We ran LAK ΔSCF on r²SCAN geometries on an added O atom (bonded to 4 Ti at 1.90 to 1.91 Å; 3.2 Å into the electrode from the electrode's outer plane) at interstitial O (3.2 Å into the electrode from the electrode's outer plane) in a stack of amorphous Al2O3 sandwiched between TiN(001) electrodes with 5.2 additional O atoms/nm² (remark: atoms' shifts narrowly missed their lab check; one small model of the interface; the stack has a lower, rebuilt form) and found that its XPS binding energy of O 1s with respect to the Fermi level, calibrated to a single experimental line is 530.27 eV.